DFT results

formula & case & theory & remark & result \\
\hline
aqueous equilibrium [Mn(OH)3(H2O)2]⁻ ⇌ [Mn(OH)4]²⁻ + H2O + H⁺ & - & ωB97M-V/SMD//B3LYP-D4 with 12 explicit outer waters & this method missed its lab check; the method's mean absolute error on like measurements is 1.6 log units & pK_a at 25 °C 13.8; standard-state reaction Gibbs free energy (25 °C) 78.8 kJ/mol \\
formation of the [Cu(C$_{3}$H$_{2}$O$_{4}$)(OH)(H$_{2}$O)$_{2}$]⁻ anion by H⁺ release from aqueous [Cu(C$_{3}$H$_{2}$O$_{4}$)(H$_{2}$O)$_{3}$] & ligand, in any protonation state: malonate & r2SCAN-D4/SMD//B3LYP-D4 with no outer waters and a literature proton hydration energy & the same calculation in ωB97M-V/SMD missed its lab check; the method's mean absolute error on like measurements is 4.0 log units & pK_a at 25 °C 8.4 \\